According to r2SCAN+U+rVV10, Fe3(PO4)(OH)6·3H2O (No. 160) has a G of 35 GPa and an E-modulus of 88 GPa.
According to r2SCAN, Ba3Zr2O6 (I4/mmm) has a G of 61 GPa and an E-modulus of 152 GPa.
At the r2SCAN+U level, BaTmCuFeO5 (P4mm) shows a G of 64 GPa and an E-modulus of 164 GPa.
At the r2SCAN level, full-Heusler SnNbNi2 shows a G of 49 GPa and an E-modulus of 134 GPa.
At the r2SCAN level, Ra4NaB3N6 (No. 229) shows a G of 28 GPa and an E-modulus of 73 GPa.
According to r2SCAN+U, VZrO3 (No. 33) has a G of 68 GPa and an E-modulus of 177 GPa.
According to r2SCAN+U, SnInMnCu3O6 (No. 5) has a G of 39 GPa and an E-modulus of 107 GPa.
At the r2SCAN level, ScF3 (No. 221) shows a G of 44 GPa and an E-modulus of 115 GPa.